{"formula": "intermetallic Li7Cu", "sg": "C2/m", "xc": "MS-PBEl", "calculated bandgap energy [eV]": 0.00}
{"formula": "HfRh4Ag2Si (hafnium rhodium silver silicide)", "sg": "P4/mmm", "xc": "r²SCAN", "volumetric mass density [g/cm3]": 11.57, "mean NN distance [Å]": 2.655, "unit-cell parameter a [Å]": 4.321, "cell parameter along the c axis [Å]": 6.408, "avg. 1NN shell distance (Ag site) [Å]": 2.804}
{"formula": "In3Al4P4As3", "sg": "R3m", "case": "at 3 GPa", "xc": "HSE", "calculated E_g (direct) [eV]": 1.779}
{"formula": "Y3AlTe6 (yttrium aluminum telluride)", "sg": "R-3", "case": "under an applied pressure of 2 GPa", "xc": "LC-ωPBE", "calculated E_g (direct) [eV]": 6.040}